Computed values

Within a mean-field microkinetic model on r2SCAN+rVV10//rev-vdW-DF2 (worse than guessing on published processes), thermally driven ALD of Mo on Mo(110) with molybdenum 2,4-pentanedionate, Mo(C5H7O2)3, followed by O3 (doses: 10 Pa for 2 s then 100 Pa for 10 s, with 5 s purges, acac: acetylacetonate) (remark: this model missed its lab check; the precursor already loosens a ligand as it lands; the model has no sink for the precursor's carbon, so any that stays limits growth; saturation is unsure, as dense layers rebuild the surface; no growth of Mo, with solid MoO2 favoured; that may be false, as this functional puts deposition too far uphill) is found to have a net areal density of Mo atoms added per cycle at 100 °C of 0.00 atoms/nm², a net areal density of Mo atoms added per cycle at 200 °C of 0.00 atoms/nm², a net areal density of Mo atoms added per cycle at 300 °C of 0.00 atoms/nm² and a net areal density of Mo atoms added per cycle at 400 °C of 0.00 atoms/nm².